DFT results

With ωB97X-D3(BJ), we obtain for the entrance-channel complex of the gas-phase PtF₆ + H₂O₂ → Pt(OOH)F₅ + HF protolysis (triplet) a length of the Pt–F bond that is cleaved in the reaction of 2.01 Å, a Pt–F Mayer BO (bond cleaved in the reaction) of 0.46, a length of the H–O bond that is cleaved in the reaction of 1.16 Å, a H–O Mayer BO (bond cleaved in the reaction) of 0.60, a Pt–O separation for the bond created by the reaction of 3.67 Å and a Pt–O Mayer BO (bond made in the reaction) of 0.00.
Calculations on the reactant complex of the gas-phase protolysis Sc(Me-amd)3 + N2H4 → Sc(Me-amd)2(NH2NH) + HMe-amd (singlet; HMe-amd: N,N'-dimethylacetamidine, Me-amd: N,N'-dimethylacetamidinate) with ωB97X-D3(BJ) yield a S − S(separated reactants) at 298 K and 1 bar of -183.6 J/(mol K) and a Hirshfeld fragment charge (first reactant) of -0.18 e.
Calculations on the gas-phase ligand exchange Ti(CH3)Cl3 + SiH(CH3)3 → TiH(CH3)Cl2 + SiCl(CH3)3 with r²SCAN-D4//ωB97X-D3(BJ) (remark: not checked against measurements) yield an activation enthalpy at 298 K relative to the separated reactants on the singlet surface of 96.3 kJ/mol.
Calculations on an ordered monolayer of the phosphonic acid C11H25O3P (R-PO(OH)2 → RPO3H* + H*, R = undecyl, H* on a surface anion) on unfunctionalized GaN(101̄0) (2.43 molecules per nm², 2 per cell) with BEEF-vdW on rev-vdW-DF2 geometries (remark: this kind of calculation missed its lab check; such changes were mostly too negative; protons moved, so the layer isn't quite the equation's product) yield a work function change upon coating (vacuum level shift, no band bending) of 0.68 eV.
Calculations on oxygen-site phosphorus (P_O) in Pb₂ZrTiO₆ (PZT 50/50) in R3m (on the 9b site with 1 Zr + 1 Ti + 1 Pb neighbours at a mean 2.19 Å) with r2SCAN yield a d_min(P–O), q = +7 of 1.54 Å and a distance of the P atom from the lattice site, charge +7 of 1.08 Å.
With RPBE, we obtain for a Ge dangling bond (backed by three Ge) near the interface of HfO2 on Ge(001) (0.6 Å into the Ge from interface 1, the upper (001) face of Ge against HfO2, total charge 0, reaction: Ge-H → bare Ge + H in a nearby bond) (remark: one path at one site in one model; a route with other bond changes is lower; not checked against measurements) a forward energy barrier of 1.49 eV and a reverse barrier of 0.57 eV.
Calculations on Rh on Ga's site in GaAl3P4 in P-43m (an ordered alloy) with HSE06 yield an E_ZPL (hole capture, initial charge -1) of 1.18 eV, a lattice reorganization energy λ (h⁺ capture, initial q = -1) of 0.22 eV, a mean phonon energy ħω for hole capture at q = -1 of 37 meV, a lower bound on the HR factor for hole capture at charge -1 of 6.0, a ΔEb (classical, nonradiative hole capture, q = -1) of 1.04 eV and a luminescence band maximum for radiative capture of a hole by the defect with charge -1 of 0.96 eV.
Calculations on an aluminum–fluorine defect pair (Al_Ti–F_O) in anatase (titanium dioxide) (charge +1, spin 1/2, about C1 symmetry, nucleus: Ti with 6 O at 1.84 to 2.07 Å, 2.07 Å from the atom with the most spin) with HSE06 (remark: a lower, rearranged state exists) yield a ⁴⁷Ti hyperfine matrix eigenvalue with the smallest absolute value of 2.90 MHz, an intermediate-magnitude principal value of the ⁴⁷Ti hyperfine tensor of 3.46 MHz, a largest-magnitude principal value of the ⁴⁷Ti hyperfine tensor of 3.61 MHz and a core-polarization (CP) term of the ⁴⁷Ti contact hyperfine interaction of -1.20 MHz.
Calculations on the reaction HF(g) → HF(surface, split or whole) on a-Si₃N₄ with mixed NH₂/NH termination (restructured, HF uptake of 5.2 molecules nm⁻²) (1.16 nm² cell) with RPBE//r²SCAN+rVV10 (remark: not checked against measurements; a rebuilt layer, which a real surface needn't reach; its edge-sharing tetrahedra may be unusually reactive; one patch of a glass that a learned potential made; the starting surface has a lower form) yield a mean differential reaction energy over the coverage step from 3.4 per nm² to this coverage of -1.26 eV.
With rev-vdW-DF2, we obtain for the reaction cyclo[C(CH3)(SiI2)CHCHCHCH]* → cyclo[C(CH3)(SiI)CHCHCHCH]* + I* on Sc/Si-terminated ScSi(010) (axes c < a < b) (remark: not checked against measurements; a pose with a barely broken bond is lower) a reaction energy with each species adsorbed separately of -0.67 eV.
With PW6B95-D3(BJ)//ωB97X-D3(BJ), we obtain for SiCl₂(CH₃)(N(CH₃)₂)(g) + HCl(g) → SiCl₃N(CH₃)₂(g) + CH₄(g) an enthalpy change from reactants to products at 298 K of -86.1 kJ/mol.
Calculations on a C atom (in C5H5Mg; bonded to H, 2 C and Mg; one of 5 alike) of reacted MgCp2 (split into C5H5Mg (on Cu) and C5H5 (on Cu)) on clean Cu(100) surface (coverage 0.99 per nm²) with PBEsol ΔSCF on r²SCAN+rVV10 geometries (remark: its lab check passed, but had no case like this; other products may be lower; a charge-transfer final state, so the main line may lie higher) yield a binding energy of the C 1s photoemission line (zero at the Fermi level, calibrated using one measured line) of 284.50 eV.
With rev-vdW-DF2 on r²SCAN+rVV10 geometries, we obtain for one Xe atom on free-standing monolayer h-BN with a 13-atom hole (the three rings about one B) whose 9 rim atoms each carry one H (remark: r2SCAN+rVV10 missed its lab check on the few such cases measured; partly strain, at r2SCAN+rVV10's lattice constant; only a gas that has settled in a well meets a barrier) a permeation TS energy (gas-phase reference) of -0.087 eV.
With HSE06, we obtain for indium-site zinc (Zn_In) in cubic indium oxide (on the In site with 6 O neighbours at a mean 2.19 Å, net spin 2 μB at charge +1 and 1 μB at charge 0) (remark: the same atoms are lower as another defect; such energies were too low in their lab check) a vertical emission energy for radiative electron capture at charge state +1 of 0.94 eV.
Calculations on a Ta atom (bonded to 4 N, and to Ru of the surface) of intact adsorbed Ta(NtBu)(NEt2)3 on clean Ru(0001) surface (coverage 0.63 per nm²) with r²SCAN+rVV10 yield a length of the shortest tantalum–nitrogen bond of 1.93 Å, a longest Ta–N bond length of 2.31 Å, a Ta–Ru bond length to the surface of 2.49 Å and a z coordinate relative to the highest non-hydrogen atom of the slab without adsorbate of 2.3 Å.
With r2SCAN, we obtain for yttrium-site silver (Ag_Y) in YAl₃N₄ in Cm (an ordered alloy) a d_min(Ag–N), q = +2 of 2.06 Å, a distance of the Ag atom from the lattice site, charge +2 of 0.68 Å, a d_min(Ag–N), q = 0 of 2.11 Å and a distance of the Ag atom from the lattice site, charge 0 of 0.09 Å.